[PBEsol] Pb4SnS5 (space group R-3m): enthalpy of formation = -0.5 eV atom⁻¹
[r²SCAN] TaMo (space group P4/nmm), neutral O interstitial, 32-atom cell, Ta-rich: formation energy E_f = -1.9 eV
[r²SCAN+D3(BJ)] TiNb2Mo3 (space group Amm2), (0 1 0) slab, 4.6 Å thick layer: workfunction = 4.5 eV
[r²SCAN+D4] Cs2K4I5Br (space group Amm2): volume per atom = 48 Å^3/atom
[PET-OMat-S (machine-learned potential)] Ni4CuRhAl8 (space group Cmmm): S-wave velocity of the polycrystalline material = 2.338 km s⁻¹, θD from the mean sound velocity = 326.9 K
[LDA] Mg10Ag12CdPb (space group C2/m) (remark: doubtful: it includes the strain energy of another functional's geometry): enthalpy of mixing ΔH_mix from the Immm end members Mg5Ag6Pb and Mg5Ag6Cd = 0.143 meV per atom
[HSE06] R-Nb2O5, P atom occupying an O lattice site (P_O) (next to 3 Nb), 1-in-30 replacement: relative change in mean atomic volume = 1.083 %
[PBEsol] CoPt4 (space group R-3m), (10-11) slab, 9.4 Å thick layer: workfunction = 5.5 eV
[HSE12s] Au5Al (space group P-62m), (10-10) slab, 8.6 Å thick layer: theoretical band gap = 0.0 eV
[r²SCAN+D3(BJ)-ATM] BaAu3Bi3 (space group P63/m), neutral vacancy on the Au sublattice (V_Au), calculated in a cell of 28 atoms: DOS within ~0.4 eV of EF = 0.385 states/eV per atom
[PBEsol] Cs2PdS2 (space group Cmc21): hole effective mass (harmonic mean over directions) = 1.262 mₑ
[r²SCAN] zinc-blende HgSe (space group F-43m), Co atom occupying a Hg lattice site (Co_Hg), doped with 6.25% cobalt: net magnetic moment of the simulation cell (spin only) = 2.926 μ_B, largest atomic spin magnetic moment = 2.391 μ_B